DFT results

Crystal & Symmetry & System & Functional & Result & experimental value \\
\hline
As1 Ga4 P2 Sb1 & Cm & - & DFT-PBE & lattice constant a 13.48 Å; lattice constant b 4.060 Å; c 7.038 Å; calculated density 4.704 g/cm3; mean nearest-neighbour distance 2.435 Å; angle between the a and c axes of the conventional cell 100.0 degrees & - \\
Ge1 Pd2 Pt2 Si3 & Pm & +0.5% biaxial strain parallel to (001) & DFT-PBE & lattice constant a 5.721 Å; lattice constant b 3.605 Å; c 6.087 Å; calculated density 10.05 g/cm3; mean nearest-neighbour distance 2.453 Å; shortest bond length from Si to its first coordination sphere 2.415 Å & - \\
Mo1 Re1 Te4 & P$\bar{6}$m2 & P = 4 GPa & rev-vdW-DF2 & lattice constant a 3.495 Å; c 13.31 Å; calculated density 9.348 g/cm3; mean nearest-neighbour distance 2.710 Å & - \\
Al1 Ga3 N4 & Cm & -1% biaxial strain parallel to (001) & DFT-PBE & lattice constant a 11.65 Å; lattice constant b 3.164 Å; c 5.546 Å; calculated density 5.354 g/cm3; mean nearest-neighbour distance 1.928 Å; shortest bond length from Al to its first coordination sphere 1.908 Å & - \\
α-quartz SiO$_2$ & - & +3% axial strain in the [1$\bar{1}$00] direction & DFT-PBE & lattice constant a 5.135 Å; c 5.486 Å; calculated density 2.428 g/cm3; mean nearest-neighbour distance 1.627 Å; shortest bond length from Si to its first coordination sphere 1.626 Å; d$_{max}$ from Si to its first coordination shell 1.630 Å & unstrained SiO2 (α-quartz, P3121): a = 4.91, c = 5.371 Å (polycrystal, natural mineral in ore, XRD Rietveld refinement); unstrained SiO2 (β-quartz (low-temperature form, trigonal), P3121): density = 2.65 g/cm³ (293 K) \\
MgPbSe2 & P4mm & at 2 GPa & rVV10 & lattice constant a 5.180 Å; c 3.968 Å; calculated density 6.074 g/cm3; mean nearest-neighbour distance 2.723 Å; mean Mg-site bond distance (CN = 4) 2.596 Å & - \\
B4 Li1 Na7 O10 & P1 & - & DFT-PBE & lattice constant a 6.437 Å; lattice constant b 6.524 Å; c 6.711 Å; calculated density 2.421 g/cm3; mean nearest-neighbour distance 1.708 Å & - \\
Ti2Ir3Pt3B2 & P4mm & at 12 GPa & DFT-PBE & lattice constant a 3.863 Å; c 9.283 Å; calculated density 15.34 g/cm3; mean nearest-neighbour distance 2.165 Å; shortest bond length from Ir to its first coordination sphere 1.941 Å; d$_{max}$ from Ir to its first coordination shell 2.085 Å & - \\
S3 Se1 Sn2 & Pmc2$_1$ & +2% axial strain in the [010] direction & PBE+D3(BJ) & lattice constant a 3.695 Å; lattice constant b 6.544 Å; c 11.74 Å; calculated density 4.827 g/cm3; mean nearest-neighbour distance 2.609 Å; shortest bond length from S to its first coordination sphere 2.586 Å & - \\
Ge1 O4 Sn1 & Cmmm & - & DFT-PBEsol & lattice constant a 6.456 Å; lattice constant b 6.560 Å; c 3.054 Å; calculated density 6.557 g/cm3; mean nearest-neighbour distance 1.932 Å; shortest bond length from Ge to its first coordination sphere 1.891 Å & - \\
Ga1 In1 O3 & I4/mcm & - & DFT-PBEsol & lattice constant a 5.440 Å; c 7.315 Å; calculated density 7.136 g/cm3; mean nearest-neighbour distance 1.989 Å & - \\
ZnGeO2 & C2/m & at 3 GPa & rev-vdW-DF2 & lattice constant a 4.385 Å; lattice constant b 4.245 Å; c 9.955 Å; calculated density 6.096 g/cm3; mean nearest-neighbour distance 2.038 Å & - \\